Calculated properties

Ca2MgIn6 in P-3m1 by r²SCAN => magnitude of e²qQ/h at the Mg site 2.87 MHz, highest nuclear quadrupole resonance frequency of magnesium 0.860 MHz, EFG tensor eigenvalue Vzz for In -5.70 ×10²¹ V/m², EFG asymmetry (In) 0.81, magnitude of e²qQ/h at the In site 106 MHz, highest nuclear quadrupole resonance frequency of indium 16.8 MHz
strontium calcium aluminum germanide Sr2CaAl2Ge2 in Immm by r²SCAN => magnitude of e²qQ/h at the Ca site 1.69 MHz, highest nuclear quadrupole resonance frequency of calcium 0.356 MHz, EFG tensor eigenvalue Vzz for Al -1.58 ×10²¹ V/m², EFG asymmetry (Al) 0.52, magnitude of e²qQ/h at the Al site 5.62 MHz, highest nuclear quadrupole resonance frequency of aluminum 1.61 MHz